Simulation summary

amorphous InGaZnO_x (In/Ga/Zn molar ratio 2/3/1), O atom (bonded to 2 In, 1 Ga and 1 Zn at 1.96 to 2.31 Å), defect-free, quenched sample 2 by r2SCAN with semicore states (remark: such values missed their lab check; a learned potential made the glass) -> quadrupole coupling C_Q of ¹⁷O 2.92 MHz